Simulation summary

Task: estimate the HSE06 result for Zn on In's site in wurtzite InN (space group P63mc) (remark: an unsure finite-size correction; this method missed its lab check).
Answer: transition level above valence band (0/-1) 0.28 eV and transition level below conduction band (0/-1) 0.40 eV

Task: estimate the CCSD(T)//ωB97X-D3(BJ) result for gaseous ZnCl(OSiH3) (name: chloro(siloxo)zinc) (remark: not checked against measurements).
Answer: vertical ionization energy 11.08 eV, adiabatic ionization energy 10.50 eV, vertical electron affinity 0.24 eV, adiabatic electron affinity 0.96 eV and anion vertical detachment energy 2.48 eV

Q: What does transition-state theory on optB88-vdW//r2SCAN+rVV10 give for bis(ethylcyclopentadienyl)ruthenium adsorbed on a full inhibitor layer of bis(dimethylamino)dimethylsilane (bound by SiMe2(NMe2)2 + H* → SiC4H12N* + C2H7N; 1.8 per nm²) on amorphous Al2O3 with 7.2 OH per nm² (1.11 nm² cell, gas at 10 Pa) (remark: not checked against measurements; one patch of a glass that a learned potential made; the slab has a lower form; with estimated vibrations)?
A: The log10 of the equilibrium fractional coverage by the intact molecule, ignoring reactions (250 °C) is -6.0.

Task: estimate the HSE06 ΔSCF on r2SCAN geometries result for interstitial W in monoclinic HfO2 (space group P21/c) (charge +2, atom: W with 7 O at 2.05 to 2.32 Å and 3 Hf at 2.55 to 2.83 Å, part of the defect) (remark: such values missed their lab check, which had only other elements).
Answer: core-level W 4f binding-energy shift (relative to W on Hf's site at charge +2) -4.87 eV

Task: estimate the a mean-field microkinetic model on RPBE//rev-vdW-DF2 (worse than guessing on published processes) result for the MoHCp(CO)3/HCOOH thermal ALD process for Mo on Mo(110) (doses: 10 Pa for 2 s then 100 Pa for 10 s, with 5 s purges) (remark: this model missed its lab check; the model has no sink for the precursor's carbon, so any that stays limits growth; saturation is unsure, as dense layers rebuild the surface; no growth of Mo, with solid C favoured; that may be false, as this functional puts deposition too far uphill; the precursor alone deposits more if its residues can form a compound).
Answer: net Mo growth per cycle (300 °C) 0.00 atoms/nm²

Q: What does rev-vdW-DF2 give for Al(CH3)2* + CuI* → Al(CH3)2I* + Cu* on θ-CuAl2(001) (Al termination) (remark: this method missed its lab check)?
A: The activation barrier from the separately adsorbed reactants is 0.63 eV.

Q: What does LAK + Boltzmann transport with a constant relaxation time give for Y2Ni2Sn (space group Immm) (r2SCAN-relaxed structure, a < b < c) (remark: the same calculation in r2SCAN missed its lab check on Hall coefficients for a constant mean free path; a component's sign depends on the scattering that is assumed)?
A: The ordinary weak-field Hall coefficient at 295 K (negative if electron-like) (field along a) is -4.21 ×10⁻¹⁰ m³/C, the ordinary weak-field Hall coefficient at 295 K (negative if electron-like) (field along b) is -3.35 ×10⁻¹⁰ m³/C, the ordinary weak-field Hall coefficient at 295 K (negative if electron-like) (field along c) is -0.289 ×10⁻¹⁰ m³/C and the ordinary weak-field Hall coefficient at 295 K (negative if electron-like) (averaged over directions) is -2.62 ×10⁻¹⁰ m³/C.

Task: estimate the optB88-vdW//r2SCAN+rVV10 result for the reaction HfCl4 → HfCl3* + Cl* at a full inhibitor layer of benzenethiol (bound by PhSH → C6H5* + S* + ½ H2; 1.9 per nm²) on clean Ru(0001) (A = 1.57 nm² per cell) (remark: not checked against measurements; the inhibitors move aside, over an unknown barrier).
Answer: reaction energy (from the separated reactants to the adsorbed products) -0.84 eV

Q: What does DD-PBE0 on HSE06 geometries give for an aluminum–vacancy defect pair (AlZn–VIn) in indium gallium zinc oxide (space group P2/m) (Ga and Zn ordered in rows, charge -1, spin 1/2, on the In site with 6 O at a mean 2.19 Å, about Cs symmetry, nucleus: In with 6 O at 2.15 to 2.22 Å, 3.83 Å from the atom with the most spin)?
A: The quadrupole coupling eQVzz/h of ¹¹⁵In is 148 MHz and the net spin on the atom (in its Voronoi cell) is 0.000 electrons.

Task: estimate the HSE06 result for an arsenic–magnesium defect pair (AsSi–MgSi) in low quartz (silicon(IV) oxide) (charge 0, spin 1/2, about C1 symmetry, nucleus: O with 2 Si at 1.61 to 1.63 Å, 5.03 Å from the atom with the most spin) (remark: HSE06, which gave the structure, may spread the hole too far).
Answer: principal ¹⁷O hyperfine value (smallest in size) 0.28 MHz, principal ¹⁷O hyperfine value (middle in size) 0.37 MHz, principal ¹⁷O hyperfine value (largest in size) -12.7 MHz and core-polarization part of the isotropic ¹⁷O hyperfine coupling 3.47 MHz

Task: estimate the ωB97M-V//ωB97X-D3(BJ) result for gaseous Mo(C2H4)(CO)5 (name: pentacarbonyl(ethylene)molybdenum).
Answer: C 2p share of the extra electron's orbital in the fragmented anion 48 %, Mo 4d share of the extra electron's orbital in the fragmented anion 20 %, O 2p share of the extra electron's orbital in the fragmented anion 19 %, share of the extra electron's orbital in the fragmented anion that lies outside the free atoms' occupied shells 7 % and root-mean-square radius of the extra electron's orbital in the fragmented anion 2.3 Å

Q: What does scalar-relativistic r2SCAN give for the isolated neutral Ca–Co diatomic system (Ca → Co (at rest), vs. E_lab, classical scattering on the repulsive part of V(r), lowest state found) (remark: not checked against measurements)?
A: The nuclear stopping cross section (at 168 eV) is 236 eV Å², the nuclear stopping cross section (at 504 eV) is 437 eV Å², the nuclear stopping cross section (at 1680 eV) is 798 eV Å² and the nuclear stopping cross section (at 5040 eV) is 1170 eV Å².

Q: What does LAK on r2SCAN geometries give for an O atom (bonded to 1 In and 3 Zn; 3.20 Å from the defect) at an O vacancy holding one H (charge -1; as H on metal; the missing O was bonded to 1 In and 2 Zn; nearest metals Zn at 1.8 Å, Zn at 2.0 Å, In at 2.2 Å, In at 3.2 Å and Zn at 3.3 Å) in non-crystalline In-Zn oxide of metal composition In:Zn = 1:2 (remark: such values missed their lab check; a learned potential made the glass; it may ionize in a larger cell; metals trap two of the electrons, and in HSE06 such forms are almost never as stable as charge +1)?
A: The quadrupole coupling C_Q of ¹⁷O is -1.39 MHz.

Task: estimate the harmonic transition-state theory on optB88-vdW//rev-vdW-DF2 result for the reaction CH3C(CH2)CH2* → CH3C(CH)CH2* + H* on Al-terminated Al3Ta(110) (remark: the same calculation in rev-vdW-DF2 missed its lab check on barriers).
Answer: log10 of the forward rate constant in s⁻¹ (200 °C) -0.7, log10 of the forward rate constant in s⁻¹ (300 °C) 1.7 and log10 of the forward rate constant in s⁻¹ (400 °C) 3.5

Q: What does r²SCAN give for Cs5Cd2Tl11 (space group Amm2) (r2SCAN structure, axes a < c < b)?
A: The ballistic conductance per area (across the (111) plane) is 0.196 ×10¹⁵ S/m².

Task: estimate the r2SCAN+rVV10 result for GaMe3 adsorbed on β-Si3N4(0001) with 6.0 NH2 and 6.0 NH per nm² (undissociated, 0.67 molecules/nm²).
Answer: net Bader charge on the adsorbate -0.12 e and vacuum level shift on adsorption 0.88 eV

Task: estimate the r²SCAN result for Al substituting for Ni at the metastable form of the coincidence interface of NiAl(110) with N-terminated wurtzite AlN(000-1) (substituting on the most compressed Ni site, one antisite atom per 0.93 nm², matched at 8:11 surface cells, rotated by 12.4°, AlN strained by 3.7% and -2.7%) (remark: not checked against measurements; an idealized interface, with no sites tried inside the AlN; the clean interface may be only metastable).
Answer: segregation energy from a substitutional site in bulk NiAl (negative if bound) -0.21 eV

Task: estimate the PBEsol result for wurtzite Ga0.75Sc0.25N doped with 4.17% La on the cation sites (stress-free, Ga34Sc12La2N48 SQS supercell, one configuration, monodomain) (remark: not checked against measurements).
Answer: piezoelectric constant e33 1.65 C/m², piezoelectric constant e31 -0.53 C/m², piezoelectric constant e15 -0.32 C/m² and piezoelectric constant e31,f of a clamped film -1.32 C/m²

Task: estimate the B2GP-PLYP-D3(BJ)//ωB97X-D3(BJ) result for electron-attachment-induced NH2 loss from gas-phase PH2(NH2) giving PH2⁻ (remark: not checked against measurements).
Answer: thermochemical threshold energy at 0 K 2.02 eV

Q: What does rev-vdW-DF2//r2SCAN+rVV10 give for the reaction [C4H9S]* + Hf(NMe2)4 → NMe2* + [C4H9S]Hf(NMe2)3 (Hf(NMe2)4 = tetrakis(dimethylamido)hafnium) at a full inhibitor layer of butanethiol (bound by BuSH + OH* → C4H9S* + H2O; 3.1 per nm²) on a-Ta2O5 (4.7 OH/nm²) (A = 1.27 nm² per cell) (remark: not checked against measurements; one patch of a glass that a learned potential made; the slab has a lower form)?
A: The reaction energy (from the separated reactants to the separated products) is -0.07 eV.

Q: What does ωB97X-D3(BJ) give for gaseous Ta(NH2NH)I4?
A: The dipole moment is 5.57 D.

Q: What does ωB97M-V/C-PCM//B3LYP-D4 give for the aqueous cleavage of the Ge-Sn bond of GeF3-SnH3 (a cluster model of GeSn) by HF (3 further explicit waters, etchant at 1 mol/L, associative path) (remark: this method missed its lab check)?
A: The Gibbs energy of the fourth intermediate relative to the separated reactants (with the bond broken and a new group on the center, 25 °C) is 177.1 kJ/mol and the Gibbs energy of the product complex relative to the separated reactants (25 °C) is 17.9 kJ/mol.

Q: What does PBEsol on r2SCAN geometries give for an extra Ru atom in OSG (SiCOH) with a methyl group on every Si (defect charge +2, E_F at mid-gap, mean over cells (lowest-energy site in each)) (remark: not checked against measurements; the glass is a bond-switching model; this method may prefer other sites)?
A: The solution energy (against bulk Ru) is 7.64 eV and the solution energy (against a free Ru atom) is -0.13 eV.

Task: estimate the r2SCAN+rVV10 result for butyltrihydroxysilane adsorbed on TiN (100), bare (A = 1.16 nm² per cell) (remark: not checked against measurements).
Answer: molecular adsorption energy (negative if bound) -2.17 eV

Task: estimate the optB88-vdW//r2SCAN+rVV10 result for the reaction O-H* + Mo(NtBu)2(NMe2)2 → O-Mo(NtBu)(NHtBu)(NMe2)2* (Mo(NtBu)2(NMe2)2 = bis(tert-butylimido)bis(dimethylamido)molybdenum) on a-MoO3 with 4.1 OH/nm² (Mo native oxide model) (A = 1.46 nm² per cell) (remark: not checked against measurements; one patch of a glass that a learned potential made).
Answer: reaction energy (from the separated reactants to the adsorbed products) -2.39 eV

Q: What does LDA give for (Y, H) co-doped anatase TiO2 (2 Y_Ti + 2 H_i in 8 f.u.) (energetically preferred among sampled configurations, mechanically free, P1 structure, axes a ≤ b of the anatase parent cell) (remark: the same calculation in PBEsol on the r2SCAN+rVV10 structure missed its lab check; the anatase cell is partly reconstructed)?
A: The optical permittivity along a is 6.13, the optical permittivity along b is 5.28 and the optical permittivity along c is 5.59.

Q: What does ωB97M-V/C-PCM//B3LYP-D4 give for the aqueous-phase scission of the Si-C linkage by F⁻ in the SiF3-CH3 cluster representing a low-κ organosilicate dielectric (no further explicit waters, etchant at 1 mol/L, associative path) (remark: this method missed its lab check; the change with temperature is unreliable; rough, as its top isn't a saddle; B3LYP-D4 and ωB97M-V disagree, so the saddle may be misplaced; with so few waters the separated reactants lie too high, so the etchant seems too reactive)?
A: The log10 of the Eyring rate per bond in s⁻¹ (80 °C, 1 mol/L of etchant) is -23.5.

Q: What does scalar-relativistic CCSD(T) give for the isolated neutral Sb–Ta diatomic system (lowest-energy state found, with respect to the isolated atoms) (remark: not checked against measurements; lacks spin-orbit coupling, which matters here)?
A: The interaction energy (1.1 Å apart) is 187.3 eV, the interaction energy (1.2 Å apart) is 123.6 eV, the interaction energy (1.3 Å apart) is 81.60 eV, the interaction energy (1.4 Å apart) is 53.85 eV, the interaction energy (1.5 Å apart) is 35.61 eV and the interaction energy (1.6 Å apart) is 23.44 eV.

Task: estimate the r2SCAN+rVV10 result for Al0.67Sc0.33N (wurtzite), Mg content 2.08% and Hf content 2.08% of cation sites (stress-free, Al30Sc16HfMgN48 SQS supercell, one configuration, monodomain) (remark: not checked against measurements).
Answer: elastic constant C11 306 GPa, elastic constant C12 151 GPa, elastic constant C13 134 GPa, elastic constant C33 199 GPa and elastic constant C44 103 GPa

Q: What does r²SCAN give for a Zn atom (neighbours O at 1.85, 1.89 and 1.96 Å; nearest metal Zn at 2.98 Å; 2.19 Å from the defect) at an O vacancy (charge +2; the missing O was bonded to 1 In and 2 Zn; nearest metals Zn at 2.2 Å, In at 2.6 Å, Zn at 2.9 Å, Zn at 3.2 Å and In at 3.2 Å) in In-Ga-Zn oxide (amorphous, 3:1:2 metal atomic ratio) (remark: such values missed their lab check; a learned potential made the glass)?
A: The quadrupole coupling C_Q of ⁶⁷Zn is 54.3 MHz and the field-gradient asymmetry η is 0.31.

Q: What does rev-vdW-DF2 give for Mo/N-terminated β-Mo2N(001) with adsorbed Mo(NH2)I2 (remark: this method missed its lab check; the program warned about an electronic state)?
A: The formation energy (against Mo(s), HI(g), NH3(g) and H2(g)) is -4.52 eV.

Task: estimate the PBE0-D3(BJ)//ωB97X-D3(BJ) result for formation of the SH⁺ fragment ion via e⁻ + Ge(SH) → Ge + SH⁺ + 2e⁻ in the gas phase (remark: not checked against measurements; an atom's spin-orbit lowering may be too small).
Answer: thermochemical threshold energy at 0 K 13.74 eV